Simulation summary

- InY2Zn7 (P-4m2): r2SCAN mean Bader charge (Y) 1.69 e, mean Bader charge (Zn) -0.45 e, mean Bader charge (In) -0.23 e
- C40H26Br2 (C2): r²SCAN+rVV10 mean Bader charge (C) -0.03 e, mean Bader charge (H) 0.06 e, mean Bader charge (Br) -0.09 e
- HIK2 (Pnma): r²SCAN+rVV10 mean Bader charge (K) 0.80 e, mean Bader charge (H) -0.78 e, mean Bader charge (I) -0.83 e
- Al2La3Ni2 (Pbcm): r2SCAN mean Bader charge (La) 1.08 e, mean Bader charge (Ni) -1.53 e, mean Bader charge (Al) -0.10 e
- BaF6MgNi (P-31c): r²SCAN+U mean Bader charge (Ba) 1.77 e, mean Bader charge (Mg) 1.79 e, mean Bader charge (Ni) 1.48 e, mean Bader charge (F) -0.84 e
- Cu2GaS2Se (Cc): r2SCAN mean Bader charge (Cu) 0.58 e, mean Bader charge (Ga) 1.17 e, mean Bader charge (Se) -0.71 e, mean Bader charge (S) -0.82 e
- C3Hf4S (P63/mmc): r2SCAN mean Bader charge (Hf) 1.96 e, mean Bader charge (C) -2.15 e, mean Bader charge (S) -1.39 e
- NY2 (P-3m1): r²SCAN+rVV10 mean Bader charge (Y) 1.13 e, mean Bader charge (N) -2.07 e
- GeLa4SnTe2 (P2/m): r²SCAN+rVV10 mean Bader charge (La) 1.55 e, mean Bader charge (Sn) -1.72 e, mean Bader charge (Ge) -1.87 e, mean Bader charge (Te) -1.31 e
- Mn4NbZn (F-43m): r2SCAN mean Bader charge (Nb) 0.82 e, mean Bader charge (Mn) -0.19 e, mean Bader charge (Zn) -0.07 e
- Co4Hf3Mg (R-3m): r2SCAN mean Bader charge (Mg) 1.56 e, mean Bader charge (Hf) 1.37 e, mean Bader charge (Co) -1.42 e
- C11H4F3NS (P-1): r²SCAN+rVV10 mean Bader charge (C) 0.25 e, mean Bader charge (H) 0.08 e, mean Bader charge (N) -1.34 e, mean Bader charge (S) 0.28 e, mean Bader charge (F) -0.68 e